First-principles data

gaseous TiH(vinyl)3, name: hydridotrivinyltitanium by ωB97M-V//ωB97X-D3(BJ) => Ti 3d AO contribution to the excess-electron MO (rearranged anion) 86 %, C 2p AO contribution to the excess-electron MO (rearranged anion) 11 %, excess-electron orbital RMS radius, rearranged anion 1.4 Å